triclinic In4AlGaN4Sb2 in P1, triclinic was studied in DFT (r2SCAN), where its V/N equals 18 Å^3/atom.